At the DFT (r2SCAN) level, Pt2Pd2Sn in C2/m shows a formation energy of -0.34 eV/atom.

At the DFT (r2SCAN) level, MgCoGa2 in P21/c shows a formation energy of -0.23 eV/atom.

At the hybrid DFT (HSE06) level, Ru2RhNi2Al5 in P4mm (remark: doubtful: it includes the strain energy of another functional's geometry) shows a formation energy of -0.92 eV/atom.

According to rev-vdW-DF2, an isolated sheet of InGe6Te8 in R-3 (1 layer thick) has a formation energy of 0.09 eV/atom.

At the DFT-PBEsol level, Zr2Pt2GaSb in I-42d shows a formation energy of -1.02 eV/atom.

According to MACE-MPA-0 (machine-learned potential), Rh3CuGa4 in I4/mmm (remark: doubtful: it relaxed to a cell whose proportions differ from the given one's by over 8%) has a formation energy of -0.51 eV/atom.

According to MACE-MPA-0 (machine-learned potential), Mg2Ga2AlVS6Se2 in Cm has a formation energy of -0.90 eV/atom.

At the MACE-MPA-0 (machine-learned potential) level, Cs2InCrI5Cl in I4mm (remark: not the ground state) shows a formation energy of -1.12 eV/atom.